Simulation summary

- gallium zinc oxide (amorphous, 1 Ga per 5 Zn), Zn atom (bonded to 4 O; 3.91 Å from the defect) (the higher in shift of 2 such) at an O vacancy holding two H (charge +2; as one H on metal and a hydroxyl; the missing O was bonded to 4 Zn; nearest metals Zn at 1.9 Å, Zn at 2.0 Å, Zn at 2.4 Å, Zn at 2.7 Å and Zn at 3.5 Å): DFT-r2SCAN (remark: not checked against measurements; a learned potential made the glass; without the cell's charged background, about 0.2 eV higher per unit of positive charge; with the core hole its sign may differ) initial-state Zn 1s core-level binding energy shift relative to the Zn average in the defect-free film 0.02 eV, change in the atom's initial-state Zn 1s binding energy on introducing the defect 0.14 eV